DFT (PBEsol) predicts that Ga incorporated on the Cd sublattice (GaCd) in CdSnSb₂ (R3m) (1 of 7 replaced) has a unit cell dimension a of 4.613 Å, a lattice constant c of 22.17 Å, an average distance from the impurity site to the 4 nearest atoms of 2.657 Å and a volumetric strain based on volume per atom of -0.970 %.